| compound | symmetry | system | functional | remark | result |
|---|---|---|---|---|---|
| SrHBr | P4/nmm | - | PBEsol+D3 | - | calculated energy band gap 3.35 eV |
| GeSi5 | P2/m | - | DFT-PBEsol | - | lattice parameter a 5.461 Å; lattice parameter b 3.870 Å; unit cell dimension c 11.62 Å; β (conventional cell) 90.02 deg |
| GaAlN2 | Pmn21 | (100) surface, 4.8 Å film | PET-OMAD-S (machine-learned potential) | - | E_surf 2.15 J m-2 |
| TiNiGe2 | Pmn21 | - | DFT-PBE | - | density of states within about 0.2 eV of the Fermi energy 0.412 states/eV per atom |
| rocksalt TiN | Fm-3m | S_N center, 1 in 16 | DFT-r2SCAN | doubtful | substitutional energy 3.09 eV |
| ScTiN2 | Pmmn | In substituting for Ti, 1 in 8 | DFT-PBE | - | substitutional energy 5.19 eV |
| Hf5ZrC3N3 | Cm | - | DFT (LDA) | - | cell volume per atom 11.7 Å³/atom |
| Al4SbAs3 | P-43m | - | DFT-PBE | - | density 3.755 g cm⁻³; average nearest-neighbor distance 2.523 Å; lattice parameter a 5.858 Å; average distance d_avg from As to the 4 nearest atoms 2.508 Å; average distance d_avg from Sb to the 4 nearest atoms 2.625 Å |